When NiAl₂ (Fm3̄m) is calculated with LDA, the DOS near EF (about ±0.2 eV) is 0.417 states/eV per atom, the mean Fermi speed is 9.112 10⁵ m/s, the Voigt–Reuss–Hill shear modulus is 57.71 GPa, the Young's modulus (Voigt–Reuss–Hill average) is 150.8 GPa, the elastic constant C11 is 212.1 GPa and the elastic constant C12 is 89.21 GPa.
When θ-Al₂Cu (I4/mcm) is calculated with r²SCAN+D3(BJ), the DOS near EF (about ±0.2 eV) is 0.316 states/eV per atom.
When NbWMo (C2/m) (P = 16 GPa) is calculated with SCAN+rVV10, the DOS near EF (about ±0.2 eV) is 0.444 states/eV per atom.
When Hf₂CoAl₄ (Cm) (fixed Ti₂CoAl₄ cell) is calculated with HSE12s, the DOS near EF (about ±0.2 eV) is 0.354 states/eV per atom.
We ran PBEsol on Na₂CuSnCl₆ (R3) (P = 2 GPa) and found that its DOS near EF (about ±0.2 eV) is 0.187 states/eV per atom.
When WMo₅N₃ (P3m1) (+3% biaxial (0001) strain at constant perpendicular cell length) is calculated with OFR2, the DOS near EF (about ±0.2 eV) is 0.612 states/eV per atom.
We ran PBEsol on Nb4W5 (P-3m1) and found that its DOS near EF (about ±0.2 eV) is 0.517 states/eV per atom, its Voigt–Reuss–Hill shear modulus is 99.98 GPa, its Young's modulus (Voigt–Reuss–Hill average) is 265.4 GPa, its elastic constant C11 is 385.4 GPa, its elastic constant C12 is 193.3 GPa and its elastic constant C13 is 192.5 GPa.
We ran WC on Ta₃Pd₂ (I4/mmm) (+3% biaxial (100) strain at constant perpendicular cell length) and found that its DOS near EF (about ±0.2 eV) is 0.740 states/eV per atom.
When Ti2MoSe2Te4 (P3m1) (on the lattice of Ta2MoSe2Te4) is calculated with OFR2, the DOS near EF (about ±0.2 eV) is 0.322 states/eV per atom.
We ran r2SCAN on L12 VPd₃ (uniaxial strain ε = +4.5% along [001]) (remark: doubtful: the cells may be in different spin or electronic states, so their differences needn't come from the stated change) and found that its DOS near EF (about ±0.2 eV) is 0.886 states/eV per atom, its mean Fermi speed is 2.954 10⁵ m/s, its spin polarization around the Fermi energy is 59.80 %, its largest local magnetic moment (spin contribution) is 1.747 μ_B, its E_strain is -0.488 meV per atom and its uniaxial stress σ (positive in tension) is 6.755 GPa.
When TaRhCoZn (F4̄3m) is calculated with BLYP, the DOS near EF (about ±0.2 eV) is 0.877 states/eV per atom, the mean Fermi speed is 2.533 10⁵ m/s, the spin polarization around the Fermi energy is 6.03 % and the largest local magnetic moment (spin contribution) is 0.130 μ_B.
When Fe₅Al (C2/m) (without spin polarization) is calculated with PBEsol, the DOS near EF (about ±0.2 eV) is 1.605 states/eV per atom and the ΔE relative to the FM-initialized calculation is 155.4 meV per Fe atom.
When CuZnAlO₃ (P3m1) is calculated with rev-vdW-DF2, the DOS near EF (about ±0.2 eV) is 0.527 states/eV per atom.
We ran PBEsol on MnFeSi2 (Fm-3m) and found that its DOS near EF (about ±0.2 eV) is 0.766 states/eV per atom, its mean Fermi speed is 3.290 10⁵ m/s, its Voigt–Reuss–Hill shear modulus is 123.5 GPa, its Young's modulus (Voigt–Reuss–Hill average) is 319.1 GPa, its elastic constant C11 is 419.2 GPa and its elastic constant C12 is 173.7 GPa.
We ran LDA on Pd3Cu7 (C2/m) (+1.2% uniaxial strain along [001]) and found that its DOS near EF (about ±0.2 eV) is 0.318 states/eV per atom.
We ran PBEsol on Co₃Ni₂Si₅ (C2/m) and found that its DOS near EF (about ±0.2 eV) is 0.508 states/eV per atom.
We ran PBEsol+D3(BJ) on Hg₂ZnSb₂ (P3m1) (under biaxial strain of -0.5% in the (0001) plane) and found that its DOS near EF (about ±0.2 eV) is 0.428 states/eV per atom.
When Sm4SbSe3 (I4/mmm) (-3% biaxial strain in the (001) plane) is calculated with PBEsol, the DOS near EF (about ±0.2 eV) is 4.653 states/eV per atom, the spin polarization around the Fermi energy is 98.33 %, the largest local magnetic moment (spin contribution) is 5.571 μ_B, the E_strain is 24.58 meV per atom and the mean in-plane stress σ∥ (positive = tensile) is -5.250 GPa.
When WMoRu₂ (P4/mmm) is calculated with PBEsol, the DOS near EF (about ±0.2 eV) is 0.992 states/eV per atom, the mean Fermi speed is 5.336 10⁵ m/s, the Voigt–Reuss–Hill shear modulus is 137.5 GPa, the Young's modulus (Voigt–Reuss–Hill average) is 360.6 GPa, the elastic constant C11 is 566.9 GPa and the elastic constant C12 is 139.7 GPa.
When ZrNiGe₄ (P4/mmm) (under biaxial strain of -2% in the (001) plane) is calculated with PBEsol, the DOS near EF (about ±0.2 eV) is 0.396 states/eV per atom, the E_strain is 6.760 meV per atom and the mean in-plane stress σ∥ (positive = tensile) is -3.228 GPa.
We ran PBEsol on TaNbCo₄ (F4̄3m) and found that its DOS near EF (about ±0.2 eV) is 1.544 states/eV per atom.
We ran TASK on CePt₂Zn₃ (P6/mmm) (-3% biaxial (0001) strain at constant perpendicular cell length) and found that its DOS near EF (about ±0.2 eV) is 0.933 states/eV per atom, its spin polarization around the Fermi energy is 52.74 % and its largest local magnetic moment (spin contribution) is 0.566 μ_B.
When Gd₂Ag₂In (P4/mbm) is calculated with HSE06, the DOS near EF (about ±0.2 eV) is 0.414 states/eV per atom, the spin polarization around the Fermi energy is 1.29 %, the Voigt–Reuss–Hill shear modulus is 28.96 GPa, the Young's modulus (Voigt–Reuss–Hill average) is 75.72 GPa, the elastic constant C11 is 100.5 GPa and the elastic constant C12 is 43.28 GPa.
When La2Al2Ge (Cmcm) is calculated with BLYP, the DOS near EF (about ±0.2 eV) is 0.763 states/eV per atom.